Calculations on As_Si substitutional impurity at the TiN(111)∥Si(111) interface (2D concentration of 1.95×10¹⁴ atoms per cm²) with HSE06 (remark: the reference site may not be converged; a lone dopant may differ; an idealized interface; the same calculation in r2SCAN failed its lab check) yield a dopant segregation energy (interface minus Si bulk) of -1.10 eV.

With r2SCAN+rVV10 with HSE06 band edges, we obtain for HfSiS/monolayer bismuth oxychloride (remark: this method failed a lab check: a barrier's change between two contacts, against spectra) a hole injection barrier of 3.444 eV.

With r2SCAN+rVV10, we obtain for NiMnSb(100) [F-43m] on a PaAs(100) [Fm-3m] substrate an ideal work of separation (W_sep) of 3.29 J/m2, a minimum interfacial distance of 2.46 Å and a contact potential difference V_CPD of 0.53 eV.

Calculations on titanium aluminide (101) [P4/mmm] on top of titanium trisulfide (001) [P21/m] with r2SCAN+rVV10 with HSE06 band edges (remark: this method failed a lab check: a barrier's change between two metals on one substrate) yield an electron injection barrier of 0.09 eV and a hole injection barrier of 0.99 eV.

With HSE06, we obtain for Te in place of Ge at the interface of GaAs on Ge(001) (1.55×10¹⁴ per cm²) a ΔE vs. main interface site (Ge site, Ge interior) of 0.29 eV and an energy at the substitutional site in the second Ge atomic layer relative to the main interface site of 0.00 eV.

With r2SCAN, we obtain for F_i at the NiSi(212)/Si(001) interface (2D concentration of 0.56×10¹⁴ atoms per cm²) (remark: another sort of site lies lower; an idealized interface; this method failed its lab check) a change in n-type Schottky barrier height (doped − undoped) of 0.01 eV.

With HSE06, we obtain for beryllium occupying the gallium site at the boundary between the InAs layer and the underlying GaSb(001) (2D concentration of 1.33×10¹⁴ atoms per cm²) a site energy when replacing gallium in the interior of GaSb, with the main interface site taken as zero of 0.04 eV, a relative energy for Ga-site substitution in the fourth GaSb atomic layer (main interface site = 0) of 0.02 eV and an energy for Ga-site substitution in the second GaSb atomic layer with respect to the main interfacial site of 0.00 eV.

With r2SCAN with HSE06 band edges, we obtain for the hafnium oxide/crystalline Zr3TaN4 interface, with 7 interfacial O atoms per nm² (remark: a learned potential made the glass; doubtful) a hole injection barrier of 3.677 eV.

With r2SCAN, we obtain for the germanium(110)–La2Ni3 interface an interface energy per unit area of -1.67 J/m2.

With r2SCAN+rVV10 with HSE06 band edges, we obtain for Fm-3m ZrC(100) on P4/nmm PrOCl(001) (remark: this method failed a lab check: a barrier's change between two metals on one substrate; 4f levels left out) an electron injection barrier of 1.65 eV and a hole injection barrier of 4.24 eV.

With r2SCAN+rVV10, we obtain for TlErS2(0001) [R-3m] on a scandium vanadate (100) [I41/amd] substrate an ideal work of separation (W_sep) of 0.20 J/m2, a minimum interfacial distance of 3.01 Å and an interfacial dipole of -0.78 eV.

With r2SCAN, we obtain for C_Si substitutional impurity at the NiSi(001)∥Si(001) interface (2D concentration of 1.12×10¹⁴ atoms per cm²) (remark: another sort of site lies lower; an idealized interface; this method failed its lab check) a barrier height for electrons (Φ_B,n) of 0.64 eV and a Φ_Bp of 0.14 eV.